Task: estimate the r2SCAN+rVV10 result for ordered Mo0.5W0.5S1.25Te0.75 (P3m1, No. 156).
Answer: bulk modulus 53 GPa

Q: What does PET-OMat-S (machine-learned potential) give for Cd2Mg4Se3Te3 (P3m1, No. 156)?
A: The bulk modulus is 39 GPa.

Task: estimate the MACE-MPA-0 (machine-learned potential) result for Ga6NiSr (P4/mmm, No. 123) (in the CaNiGa6 lattice).
Answer: bulk modulus 75 GPa

Q: What does GGA-PBEsol give for AsIn3PSb (Pm, No. 6)?
A: The bulk modulus is 53 GPa.

Task: estimate the GGA-PBEsol result for URuAl5 (P4/mmm) (remark: not the ground state).
Answer: bulk modulus 114 GPa

Q: What does PET-OMat-S (machine-learned potential) give for FeMn2Pd9 (P-3m1, No. 164)?
A: The bulk modulus is 149 GPa.

Q: What does r²SCAN give for Au5NiP (P4/mmm, No. 123)?
A: The bulk modulus is 133 GPa.

Task: estimate the EAM (force field) result for Fe3Ni2Pd3Pt2 (Pm, No. 6).
Answer: bulk modulus 170 GPa